Computed values

With optB86b-vdW, we obtain for a bilayer of H-MoSeTe (Se-Mo-Te from the bottom) on H-MoSeTe (Te-Mo-Se from the bottom) sliding from AbA BcB to AbA CaC stacking (stacking notation starts at the bottom, capitals mark anions) (remark: not checked against measurements; sensitive to the choice of valence shells) a shear domain wall energy (Frenkel-Kontorova model) of 0.935 eV/nm, a Frenkel-Kontorova tensile soliton energy of 1.488 eV/nm and a Frenkel–Kontorova width of a tensile-type domain wall of 5.54 nm. Calculations on a Ti substitutional in cubic diamond (carbon) (net magnetization 1 μB (q = +1), 0 μB (q = 0)) with HSE06 + one-dimensional multiphonon theory (remark: such values missed their lab check badly, and real capture can be far faster) yield a direct non-radiative multiphonon capture cross-section for holes at 300 K, defect initially in charge state 0 of 5.3e-15 cm², a direct non-radiative multiphonon capture cross-section for holes at 150 K, defect initially in charge state 0 of 7.4e-15 cm², a direct non-radiative multiphonon capture cross-section for holes at 450 K, defect initially in charge state 0 of 4.5e-15 cm², a hole capture coefficient Cp at 300 K by direct multiphonon capture, initial charge state 0 of 8e-08 cm³/s and an activation energy of the hole capture cross section near 300 K for charge state 0 of -0.01 eV. Calculations on a substitutional As at the Si of a dangling bond backed by two N and one O, close to the interface between a Si4O5N2 overlayer and Si(001) (1.9 Å deep in a-Si4O5N2, measured from interface 1) with TASK (remark: one site in one model; shallow levels aren't counted) yield a stable charge state throughout the Si band gap of 0.00 e. Calculations on TaAl3 (tantalum trialuminide) in I4/mmm (D0₂₂ lattice at a fixed pressure of 8 GPa, sheared on the (001) plane along [010], other stress components relaxed, stress and strain referenced to the compressed state) with PBEsol (remark: not checked against measurements; in r2SCAN an instability sets in before the peak) yield a theoretical strength in shear τth (first local maximum of the Cauchy stress) of 21.8 GPa and a critical engineering shear strain at the stress peak of 28 %. Calculations on the Al–Al complex (Al(Si)–Al(Si)) in sinoite (disilicon dinitride oxide) (charge 0, spin 1, about C1 symmetry, nucleus: N with 1 Si at 1.73 Å and 2 Al at 1.86 to 1.87 Å, with the most spin) with HSE06 yield a ¹⁴N Fermi contact hyperfine constant of 11.8 MHz, a ¹⁴N anisotropic hyperfine constant b (A∥ = a + 2b) of 19.0 MHz, an e²Qq/h (¹⁴N) of 5.47 MHz, an asymmetry of the EFG tensor of 0.30, a Voronoi atomic spin population ρ of 0.836 electrons and a s contribution to the site's PAW-sphere spin magnetisation of 0.019 electrons. Calculations on Si–O cleavage by H3PO4 at SiF2-O in the SiF2O(SiH2O) ring (strained-SiO2 cluster model, aqueous) (associative attack at 1 molar etchant, with 3 more water molecules included explicitly) with ωB97M-V/SMD//B3LYP-D4 (remark: this method missed its lab check) yield a ΔG of adduct intermediate IM4 with respect to the separate reactants at 25 °C of -22.1 kJ mol⁻¹, a relative Gibbs energy of transition state 5 (Si–O scission, 25 °C, separated reactants = 0) of -18.4 kJ mol⁻¹ and a G_rel of the product complex (25 °C, reference: infinitely separated reactants) of -95.2 kJ mol⁻¹. Calculations on an O vacancy with added N near the interface of monoclinic HfO2(001) on amorphous SiO2 (0.5 Å from interface 2 in m-HfO2) with HSE06 (remark: one site in one model; not checked against measurements) yield an Eb(N) at constant q = 0 (vs. free N atom, Eb > 0 means bound) of 5.84 eV, an Eb(N) at constant q = -1 (vs. free N atom, Eb > 0 means bound) of 8.89 eV and a binding energy (positive if bound) relative to a free N atom (Fermi level at the CBM of monoclinic HfO2) of 8.89 eV. With ωB97M-V/SMD//B3LYP-D4 with 12 explicit outer waters and a learned potential's vibrations, we obtain for the aqueous conversion of [Hf(C3H2O4)2(OH)(H2O)2]⁻ (pentagonal bipyramidal, singlet, ligand bound by 4 carboxyl O) to [Hf(C3H2O4)2(OH)(H2O)]⁻ (octahedral, singlet, ligand bound by 4 carboxyl O) (balanced by liquid water; ligand, in any protonation state: malonate) (remark: not checked against measurements; unsure by about 10 kJ/mol) a standard Gibbs free energy change at 25 °C of 13.0 kJ mol⁻¹. Calculations on monolayer WSe2 on a polar monolayer of CuBiP2Se6 (2×2 on 1×1 cells, the polar layer strained to fit, as the polar layer's dipole switches from away from WSe2 to toward it) with optB86b-vdW (remark: not checked against measurements; sensitive to the choice of valence shells) yield an area-normalized energy change of -1.05 meV/Å^2. Calculations on a C atom (bonded to N and 3 C) of intact adsorbed Ta(NtBu)(NEt2)3 on bare C54-TiSi2(001) (coverage 0.64 per nm²) with r2SCAN ΔSCF on r2SCAN+rVV10 geometries (remark: its lab check passed, but had no case like this; the thin slab distorts; the surface is metastable, as it has a lower form; partly dissociated, with a bond stretched by over 18%; at best metastable, as a reacted form is lower; a bond of the surface opens) yield a C 1s binding energy (referenced to the Fermi level, calibrated to one measured line) of 286.56 eV. With optB88-vdW//rev-vdW-DF2, we obtain for the reaction SiHCl3* → SiCl3* + H* on Co/Si-terminated CoSi(100) precovered with 0.6 iPr-dad per nm² (1.56 nm² cell, iPr-dad: 1,4-diisopropyl-1,4-diazabutadiene) (remark: the same calculation in rev-vdW-DF2 missed its lab check on clean surfaces' barriers) an activation energy from the adsorbed reactant of 0.28 eV and a transition-state energy relative to the gas-phase reactant of -1.54 eV. Calculations on one Si atom on free-standing graphene with a single C vacancy whose 3 rim atoms are replaced by N with transition-state theory on rev-vdW-DF2 on r2SCAN+rVV10 geometries (remark: not checked against measurements; only between two bound sites, not for getting free; leaving the opening costs more; rough, by a factor of ten or more; no tunnelling) yield a base-10 logarithm of the through-sheet barrier-crossing rate in s⁻¹ (from the landing position, 25 °C) of -47.0 and a base-10 logarithm of the through-sheet barrier-crossing rate in s⁻¹ (from the landing position, 400 °C) of -13.8. With HSE06, we obtain for interstitial H in amorphous In-Ta oxide (In:Ta = 5:1) (mean over sites) (remark: a learned potential made the glass; not checked against measurements; in r2SCAN it would probably ionise first at most sites) an Ea,min of a single metal-to-metal H hop, q = -1 of 1.01 eV. With rev-vdW-DF2//r2SCAN+rVV10, we obtain for the etch step (*Ge)2(*GeH)Ge(OH) + HF(g) + HF(g) → (*Ge)2GeF(OH) + *GeH2 + HF(g) (HF breaking the Ge-Ge dimer bond, with a second HF as the proton's relay) on (100)-oriented germanium (2×1 surface, 1 OH + 1 H on each dimer, all OH on one side of the dimer row) (Ge site (starting bonds O 1.80, Ge 2.44, Ge 2.45, Ge 2.51 Å) whose 2.51 Å bond is broken, cell area 1.28 nm²) (remark: not checked against measurements) a coadsorption energy E_coads of both reactant molecules (negative = bound) of -1.63 eV, a ΣE(isolated products) − ΣE(isolated reactants) of -0.46 eV, a reaction energy from separated reactants to adsorbed products of -0.85 eV and a desorption energy E_des of the volatile product of 0.39 eV. With rev-vdW-DF2, we obtain for Al(CH3)3 on Al/Rh-terminated RhAl(110) with 3.0 preadsorbed PF3 per nm² (surface cell area 1.01 nm²) (remark: a bond is so stretched that an adsorbate may be little more than its pieces; an adsorbed state may be short-lived) a sum of net atomic Bader charges over the adsorbate of 0.40 e, a ΔΦ (after minus before adsorption) of -0.16 eV and a wavenumber of the stiffest harmonic adsorbate mode of 3070 1/cm. With RPBE, we obtain for an ordered alloy with Mn substituting for 1 of 16 Mo atoms in Mo (molybdenum) in Im-3m (Mo15Mn (Pm-3m), neutral cell) an average lattice parameter a referred to the host unit cell of 3.165 Å. Calculations on the vacancy–C complex (v(O)–C(O)) in wurtzite beryllium oxide (lowest-energy state along the hop path) with HSE06 (remark: a rival form or path lies close; not checked against measurements) yield a defect relaxation volume in charge state -2 at EF = E_VBM of 7.7 Å3 and a relaxation volume in charge state -2 with the Fermi level at the conduction band minimum of -8.3 Å3. Calculations on the reaction MeCpH* → (MeCp)* + H* on Hf/N-terminated HfN(100) (MeCpH: 1-methylcyclopentadiene) with RPBE//rev-vdW-DF2 yield an activation energy from the adsorbed reactant of 0.55 eV and a transition-state energy relative to the gas-phase reactant of 0.14 eV. With r2SCAN, we obtain for an In atom (bonded to 4 O; to 5 O without the defect; 2.37 Å from the defect) at an O vacancy (charge +2; the missing O was bonded to 4 In; nearest metals In at 2.4 Å, In at 2.5 Å, In at 2.5 Å, In at 2.7 Å and Zn at 3.5 Å) in amorphous In-Zn oxide (In:Zn = 2:1) (remark: not checked against measurements; a learned potential made the glass; without the cell's charged background, about 0.2 eV higher per unit of positive charge; with the core hole its sign may differ) an initial-state ΔBE(In 1s) vs. the In mean in the defect-free film of 0.33 eV and an In 1s binding energy shift in the initial-state approximation, relative to the same atom without the defect of 0.40 eV. Calculations on the vacancy–Al complex (v(O)–Al(Y)) in bixbyite yttrium oxide (lowest formation energy configuration for each q) with HSE06 (remark: not checked against measurements) yield a defect relaxation volume in charge state +2 at EF = E_VBM of -11.9 Å3, a relaxation volume in charge state +2 with the Fermi level at the conduction band minimum of -2.7 Å3, a lowest (most negative or least positive) strain derivative of the formation energy among defect orientations, (001) biaxial tension, charge state +2, Fermi level at the valence band maximum of 109 meV/%, an upper bound over defect orientations of the formation energy change per unit tensile biaxial strain in the (001) plane, charge +2, Fermi level at VBM of 120 meV/%, a rate of change of the formation energy with uniaxial-stress tensile strain along [110], q = +2, Fermi energy at the valence band edge, lowest value over orientations of 3 meV/% and a strain coefficient of the formation energy (tension positive) for uniaxial loading along [110] with free lateral relaxation, most positive over orientations, charge +2, Fermi level at EV of 94 meV/%. With r2SCAN+rVV10, we obtain for the reaction AlCl3(THF)* + THF(g) → AlCl3(THF)2* at a top Al atom (originally bonded to 3 O) on α-Al2O3 (0001), clean surface (1.37 nm² surface cell) (remark: not checked against measurements; a state may be metastable; crowded by its periodic images) a reaction energy ΔE for taking up the ligand of -0.94 eV. Calculations on Zn diffusion via vacancies in ZrC (zirconium carbide) in Fm-3m (occupying the C lattice site, associated with a missing C atom) with PBEsol on r2SCAN geometries (remark: the same calculation in r2SCAN missed its lab check) yield an extrinsic diffusion activation energy (fixed vacancy concentration) of 3.10 eV. Calculations on a shorted capacitor of polar (Pca21) Hf0.5Zr0.5O2 (001) between W(110) electrodes (8 cation planes thick, ordered alloy, bcc W strained to fit the film, abrupt single-domain model, polarization counted from cubic fluorite, with V in place of all the outermost cations and 1/2 O added for each outermost cation at its top interface, polarized away from the top interface) with r2SCAN+rVV10 (remark: not checked against measurements) yield an out-of-plane polarisation at the film centre normalised to the bulk value of 100 %. Calculations on layered hexagonal (held flat) AlN with Li on 8.33% of the cation sites and Hf on 16.7% of the cation sites (stress-free, one quasi-random Al36Hf8Li4N48 cell) with LDA (remark: not checked against measurements) yield a lattice parameter a of 3.374 Å and a c-axis lattice parameter of 4.182 Å.